Calculated properties

Crystal; System; Method; Remark; Result
amorphous In-Ga-Zn-O (In:Ga:Zn = 1:3:6); O atom (bonded to 1 In and 2 Zn at 1.97 to 2.11 Å), no defects, quench #3; HSE06 on r2SCAN geometries; "such values missed their lab check; a learned potential made the glass"; quadrupole coupling C_Q of ¹⁷O 4.80 MHz
clean α-Al2O3(0001) surface; "C atom (in C2H6N; bonded to 3 H and N; one of 2 alike) of reacted Ta(NMe2)5 (split into C8H24N4Ta (on Al and O) and C2H6N (on Al)), θ = 0.73 nm⁻²"; HSE06 ΔSCF on r2SCAN+rVV10 geometries; "its lab check passed, but had no case like this; other products may be lower"; core-level C 1s binding energy (from the vacuum level of the adsorbate-free surface, calibrated to one measured line) 289.98 eV
model 4 of SiO2 on polar 4H-SiC surfaces; "C atom (bonded to 3 Si at 1.78 to 1.79 Å; 2.1 Å from the defect's centre; 6.0 Å into the 4H-SiC from the interface at the C face (000-1) of 4H-SiC) at a Si vacancy (charge -3; spin moment 1 μB; 3.9 Å into the 4H-SiC from the interface at the C face (000-1) of 4H-SiC) in a stack"; PBEsol ΔSCF on HSE06 geometries; "atoms' shifts narrowly missed their lab check; one small model of the interface"; "initial-state part of the C 1s shift (relative to the mean line inside the 4H-SiC without the defect) -2.48 eV; final-state (screening) part of the C 1s shift (relative to the mean line inside the 4H-SiC without the defect) -0.25 eV"
single gas-phase pair of neutral Ge and Sr atoms; lowest-lying state found, measured from the free-atom dissociation limit; scalar-relativistic MP2; not checked against measurements; "interaction energy (0.4 Å apart) 3688.7 eV; interaction energy (0.45 Å apart) 2628.3 eV; interaction energy (0.5 Å apart) 1933.9 eV; interaction energy (0.6 Å apart) 1083.6 eV; interaction energy (0.7 Å apart) 602.8 eV; interaction energy (0.8 Å apart) 358.6 eV"